| Compound | Space group | System | Functional | Lowest optical-branch frequency at the BZ center (negative for an imaginary mode) [cm-1] |
|---|---|---|---|---|
| yttrium indium gallium oxide (Y$_{2}$InGaO$_{6}$) | P-6m2 | - | MACE-MPA-0 (machine-learned potential) | 42.39 |
| rhombohedral perovskite CsGeI$_{3}$ | - | - | r²SCAN | 18.63 |
| tin selenide (SnSe$_{2}$) | - | 2D slab, biaxial strain ε$_{∥}$ = +3% | PET-OMAD-S (machine-learned potential) | 108.1 |
| wurtzite GaN | P63mc | -2% biaxial strain in the (0001) plane | Stillinger-Weber (force field) | 172.8 |
| SiGe | P3m1 | - | AM05 | 63.68 |
| NaCl-type YSe | - | biaxially strained by -1.2% in the (001) plane | DFT-LDA | 217.0 |
| Sb$_{2}$SeTe$_{2}$ | - | 2D slab, biaxial strain ε$_{∥}$ = +0.5% | GGA-PBE | 45.65 |
| Ga5AlAs6 | Pm | - | PET-OMat-S (machine-learned potential) | 53.88 |
| Se | P3$_{1}$21 | biaxially strained by +2% in the (0001) plane | PBE+D3(BJ) | 120.8 |
| intermetallic AuCuSnBi | P3m1 | - | SevenNet-l3i5 (machine-learned potential) | 50.61 |
| cadmium zinc sulfide (CdZn$_{3}$S$_{4}$) | P3m1 | - | Stillinger-Weber (force field) | 58.21 |
| BAs | P6$_{3}$/mmc | [11-20] axis strained uniaxially by +4.5% | rev-vdW-DF2 | 30.00 |
| calcium palladium arsenide (CaPd$_{2}$As$_{2}$) | I4/mmm | -4.5% biaxial strain in (001), no Poisson relaxation | r²SCAN | 78.23 |
| β-Sn | I41/amd | - | GFN1-xTB (tight binding) | -53.05 |
| zirconium hafnium oxide (ZrHfO$_{4}$) | P-4m2 | +2% biaxial strain in (001), no Poisson relaxation | PET-OMat-S (machine-learned potential) | -30.47 |
| HgZnSe2 | P3m1 | +2% uniaxial strain along [0001] | Stillinger-Weber (force field) | 59.22 |
| copper silver chloride (CuAgCl$_{2}$) | P-4m2 | - | GGA-PBEsol | 24.34 |
| In$_{4}$AsN$_{3}$ | P-43m | - | GFN1-xTB (tight binding) | 47.46 |
| indium gallium antimonide (InGaSb$_{2}$) | P3m1 | - | GGA-PBE | 28.33 |
| HfSiN | Cmmm | - | PET-OMat-S (machine-learned potential) | -376.6 |
| cadmoselite (CdSe) | - | [0001] axis strained uniaxially by -1.5% | optB88-vdW | 26.66 |
| TlAlCO | P63mc | - | r²SCAN | 10.52 |
| Mg$_{2}$Cd$_{2}$SeTe$_{3}$ | R3m | - | GGA-PBE | 26.01 |
| lead iron tin oxide (PbFe$_{2}$SnO$_{6}$) | Fm-3m | - | PET-OMat-S (machine-learned potential) | -198.4 |